When In4BSb5 (Imm2) (-0.5% biaxial strain in the (001) plane) is calculated with HSE06 hybrid DFT, the volume per atom is 30.8 Å³/atom.

We ran rVV10 on trigonal Pd₃TeSe₅ (P3m1) and found that its bulk modulus is 63 GPa.

When trigonal HfSnS₄ (P3̄m1) (1 + 1 superlattice) is calculated with LDA+SOC, the theoretical E_gap is 0.88 eV.

When orthorhombic VMnIrNi (Pmmm) is calculated with DFT-LDA (remark: doubtful), the magnetic moment per atom is 0.37 μ_B/atom.